Calculated properties

crystal & case & method & remark & IR intensity per cell with the field normal to the surface [km/mol] \\
\hline
Mo(110) (clean) & band of the W-C stretch of C bonded to three Mo, O and W (one mode per cell) at the reacting site after the step W(CO)6 → W(CO)5* + CO*, in-plane cell area of 1.1 nm² & r2SCAN+rVV10 & not checked against measurements; the product may have lower forms & 0.2 \\